First-principles data

Formula, Symmetry, Functional, Average distance from the Ni site to its 4 nearest neighbors [Å]
Ca2NiGe2, C2/m, DFT (r2SCAN), 2.449
NiNb2Se6, C2/m, rVV10, 2.360
H4NiO2F2, C2/m, r²SCAN+rVV10, 2.001